We ran r2SCAN meta-GGA on La4NiTi2N7 (P42/mmc, No. 131) and found that its density is 6.31 g/cm³, its energy above competing phases is 6 meV/atom, its cohesive energy is 6.05 eV/atom and its states at Fermi level is 0.07 per eV per atom.
We ran r2SCAN+rVV10 on YBiO (P-1, No. 2) and found that its density is 7.61 g/cm³, its energy above competing phases is 63 meV/atom, its cohesive energy is 5.67 eV/atom and its states at Fermi level is 0.18 per eV per atom.
When Ba2InCrN4 (C2/m) is calculated with r2SCAN meta-GGA, the density is 5.72 g/cm³ and the cohesive energy is 4.33 eV/atom.
We ran r2SCAN+rVV10 on Y2TaPdS6 (P21/c) and found that its density is 5.55 g/cm³, its energy above competing phases is 81 meV/atom, its cohesive energy is 5.59 eV/atom and its states at Fermi level is 0.24 per eV per atom.
When CaPd2O2(SeO4) (P-1, No. 2) is calculated with r2SCAN meta-GGA, the density is 5.20 g/cm³, the energy above competing phases is 84 meV/atom, the cohesive energy is 4.23 eV/atom and the states at Fermi level is 0.06 per eV per atom.
When Fe3NiGe4 (R3) is calculated with r2SCAN meta-GGA, the density is 8.30 g/cm³, the energy above competing phases is 154 meV/atom, the cohesive energy is 4.22 eV/atom and the states at Fermi level is 0.21 per eV per atom.
When MgSn3As2Br2 (R-3m) is calculated with r2SCAN+rVV10, the density is 4.81 g/cm³, the energy above competing phases is 112 meV/atom, the cohesive energy is 3.24 eV/atom and the states at Fermi level is 0.13 per eV per atom.
When Nb6WBi (P4/nmm, No. 129) is calculated with r2SCAN meta-GGA, the density is 10.15 g/cm³, the energy above competing phases is 37 meV/atom, the cohesive energy is 6.11 eV/atom and the states at Fermi level is 0.87 per eV per atom.
When alpha-LiSiON is calculated with r2SCAN meta-GGA, the density is 2.76 g/cm³, the energy above competing phases is -15 meV/atom and the cohesive energy is 5.51 eV/atom.
When GeSb2Se5 (P2/m, No. 10) is calculated with r2SCAN+rVV10, the density is 5.20 g/cm³, the energy above competing phases is 48 meV/atom, the cohesive energy is 3.14 eV/atom and the states at Fermi level is 0.02 per eV per atom.
In the lab, PbO2 (plattnerite, P42/mnm) shows a density of 9.64 g/cm³. In the lab, PbO2 (rutile, P42/mnm) shows a cohesive energy of 232.3 kcal/mol. When PbO2 (P42/nmc, No. 137) is calculated with r2SCAN meta-GGA, the density is 10.14 g/cm³, the cohesive energy is 3.74 eV/atom and the states at Fermi level is 0.017 per eV per atom.
We ran r2SCAN meta-GGA on Ni3AlSn (R-3m, No. 166) and found that its density is 8.33 g/cm³, its energy above competing phases is 108 meV/atom, its cohesive energy is 4.46 eV/atom and its states at Fermi level is 0.50 per eV per atom.
We ran r2SCAN+rVV10 on PrB2O4Cl (P-1, No. 2) and found that its density is 4.16 g/cm³ and its energy above competing phases is 7 meV/atom.
When YCu3O6 (P6/mmm, No. 191) is calculated with r2SCAN meta-GGA, the density is 4.53 g/cm³, the energy above competing phases is 246 meV/atom and the cohesive energy is 4.53 eV/atom.
When TiHg2 (P6/mmm, No. 191) is calculated with r2SCAN+D4, the density is 12.49 g/cm³, the energy above competing phases is 139 meV/atom and the states at Fermi level is 0.50 per eV per atom.
When Si3BN5 (P-62c) is calculated with r2SCAN meta-GGA, the density is 3.02 g/cm³, the energy above competing phases is 60 meV/atom and the cohesive energy is 6.15 eV/atom.